formula	space group	functional	result	expt.
CeRbTe<sub>4</sub>	P4/nbm	r2SCAN+rVV10	Bader partial charge averaged over Rb sites 0.79 e; Bader partial charge averaged over Ce sites 1.66 e; Bader partial charge averaged over Te sites -0.61 e	-
CsNO<sub>2</sub>	P3<sub>1</sub>21	r2SCAN	formation enthalpy -1.0 eV per atom	CsNO2 (Pm-3m): formation enthalpy -85 kcal/mol (298 K)
CuNiCaAs<sub>2</sub>	I-4m2	r2SCAN	shear modulus 40.2 GPa; elastic modulus 105 GPa; transverse contraction ratio 0.30; ρ 6.14 g/cm3; modulus of hydrostatic compression 88.7 GPa; elastic anisotropy index Aᵁ 0.51	-
VFeO<sub>3</sub>	P2<sub>1</sub>/c	HSE06	magnitude of the largest Fe magnetic moment within atomic spheres 3.37 μ_B; magnitude of the largest V magnetic moment within atomic spheres 0.76 μ_B	-
Al<sub>3</sub>Ag<sub>2</sub>IrZrHf<sub>2</sub>	Amm2	r2SCAN	closest Ag–Al contact distance 2.60 Å; closest Ir–Al contact distance 2.61 Å; closest Hf–Ir contact distance 2.70 Å; closest Zr–Ir contact distance 2.75 Å	-
Al<sub>2</sub>Ag<sub>4</sub>Ca<sub>3</sub>	C2/m	r2SCAN	DOS at E<sub>F</sub> 0.51 per eV per atom	-
Mn<sub>4</sub>B<sub>2</sub>S<sub>6</sub>O<sub>25</sub>	P-3	r2SCAN+U	n-type DOS effective mass 11 m₀; conduction band effective density of states N<sub>c</sub> at 300 K 9.5e+20 cm⁻³; gap to the next-higher conduction band in the same spin channel 0.00 eV; energy separation to the opposite-spin conduction band minimum 0.05 eV; hole mass 21 m₀; hole density-of-states effective mass 15 m₀	-
Bi<sub>2</sub>CaO<sub>6</sub>	P4<sub>2</sub>/mnm	r2SCAN	bulk/shear modulus ratio 2.18; longitudinal elastic wave velocity (v<sub>l</sub>) 5.29 km s⁻¹; sound velocity v<sub>T</sub> (shear mode) 2.82 km s⁻¹; v<sub>m</sub> 3.15 km s⁻¹; Debye characteristic temperature 388 K; glass limit of κ<sub>lat</sub> 1.0 W m-1 K-1	-
PuYO<sub>4</sub>	P4/mmm	r2SCAN+U	electric field gradient (EFG) V<sub>zz</sub> at yttrium nuclei -2.16 ×10²¹ V/m²; Y-site field-gradient asymmetry parameter 0.00; electric field gradient (EFG) V<sub>zz</sub> at oxygen nuclei -3.66 ×10²¹ V/m²; O-site field-gradient asymmetry parameter 0.89; O NQCC (absolute value) 2.27 MHz; highest zero-field quadrupole resonance frequency of the O nuclei 0.610 MHz	-
AuRhLa<sub>3</sub>	Cmcm	r2SCAN	hyperbolic bandwidth 0.00 eV; average imaginary part of the interband relative permittivity (800–2500 nm) 43	-
BaMg9Ga3	C2/m	r2SCAN	bulk elastic modulus 41 GPa	-
PdRhCo<sub>3</sub>	Cmcm	r2SCAN	local magnetic moment on Rh 0.89 μ_B; local magnetic moment on Pd 0.30 μ_B	-
Pa2CoC2	I4/mmm	r2SCAN	mean Bader basin volume V<sub>Bader</sub> of Pa 18.5 Å³; mean Bader basin volume V<sub>Bader</sub> of Co 15.8 Å³; mean Bader basin volume V<sub>Bader</sub> of C 12.2 Å³	-
HfMg	P4/nmm	r2SCAN	electric field gradient (EFG) V<sub>zz</sub> at magnesium nuclei -1.10 ×10²¹ V/m²; Mg-site field-gradient asymmetry parameter 0.00; Mg NQCC (absolute value) 5.30 MHz; highest zero-field quadrupole resonance frequency of the Mg nuclei 1.59 MHz; electric field gradient (EFG) V<sub>zz</sub> at hafnium nuclei -2.55 ×10²¹ V/m²; Hf-site field-gradient asymmetry parameter 0.00	-
AlZrRu<sub>2</sub>	Fm-3m	r2SCAN	mean Bader basin volume V<sub>Bader</sub> of Ru 21.0 Å³; mean Bader basin volume V<sub>Bader</sub> of Zr 12.0 Å³; mean Bader basin volume V<sub>Bader</sub> of Al 7.2 Å³	-
KLi2MoF6	C2	r2SCAN+U	volume per atom 15 Å³/atom	-
BiLiRbF<sub>6</sub>	P-31c	r2SCAN shifted to the HSE06 gap	RI at 589 nm (polarization ⊥ c) 1.56; refractive index along the c axis at 589 nm 1.53	-
Sc<sub>4</sub>Si<sub>2</sub>C	C2/m	r2SCAN	mean Bader basin volume V<sub>Bader</sub> of Sc 12.0 Å³; mean Bader basin volume V<sub>Bader</sub> of Si 27.8 Å³; mean Bader basin volume V<sub>Bader</sub> of C 18.8 Å³	-
NpAg<sub>2</sub>Br<sub>5</sub>	P1	r2SCAN+rVV10	formation enthalpy -1.1 eV per atom	-
SnAuSr	P-6m2	r2SCAN	closest Au–Sn contact distance 2.79 Å; closest Sr–Au contact distance 3.45 Å	-
Ag5Si2S7	Cc	r2SCAN	maximum ρλ over the transport axes 72.9 ×10⁻¹⁶ Ω m²	-
In<sub>3</sub>Nb<sub>2</sub>Hf<sub>3</sub>	Immm	r2SCAN	mean Bader basin volume V<sub>Bader</sub> of Hf 18.0 Å³; mean Bader basin volume V<sub>Bader</sub> of Nb 19.8 Å³; mean Bader basin volume V<sub>Bader</sub> of In 23.7 Å³	-
HfPtSr<sub>2</sub>O<sub>6</sub>	C2/m	r2SCAN	conduction-band effective mass 0.55 m₀	-
Zn<sub>6</sub>PtIr	Pmm2	r2SCAN	hyperbolic bandwidth 0.00 eV; average imaginary part of the interband relative permittivity (800–2500 nm) 37	-
La<sub>3</sub>CTe	Pnma	r2SCAN+rVV10	saturation magnetization 0.084 T; Fermi-level spin polarization 87 %	-
CuNiY<sub>2</sub>C	P4/mmm	r2SCAN	PDOS(E<sub>F</sub>) of yttrium 4d orbitals per eV per atom of Y 0.67; PDOS(E<sub>F</sub>) of nickel 3d orbitals per eV per atom of Ni 0.68; PDOS(E<sub>F</sub>) of copper 3d orbitals per eV per atom of Cu 0.061; PDOS(E<sub>F</sub>) of carbon 2p orbitals per eV per atom of C 0.33	-
ZnO	Pnma	r2SCAN	m<sub>e</sub>*[010] 0.20 m₀; conduction-band effective mass along a 0.20 m₀; electron m* (∥ c) 0.25 m₀	ZnO (P63mc): electron mass 0.28 m_e (single crystal, in the basal plane, bare mass, magnetic field parallel to c, cyclotron resonance); ZnO (wurtzite, P63mc): electron mass 0.28 m_e (along c, 300 K)
BaPt2GaGe	P4/nmm	r2SCAN	Bader partial charge averaged over Ba sites 1.31 e; Bader partial charge averaged over Pt sites -1.04 e; Bader partial charge averaged over Ga sites 0.48 e; Bader partial charge averaged over Ge sites 0.30 e	-
SrNi<sub>2</sub>As<sub>2</sub>O<sub>8</sub>	R-3	r2SCAN+U shifted to the HSE06 gap	long-wavelength index of refraction 1.85; high-frequency dielectric constant 3.41; real part of the complex refractive index at 589 nm 1.88; long-wavelength Δn 0.015; 589 nm birefringence 0.017; Abbe no. 43	-
In<sub>3</sub>Mg<sub>3</sub>Ba	Pmmn	r2SCAN	ε<sub>2</sub>^inter(3 eV) 11; ε<sub>2</sub>^inter(5 eV) 3.0	-
NiY<sub>4</sub>Se<sub>2</sub>S	P2/m	r2SCAN	C46 14.2 GPa	-
InCu<sub>2</sub>BiSe<sub>4</sub>	I-42m	HSE06	calculated VBM–CBM gap 1.3 eV	-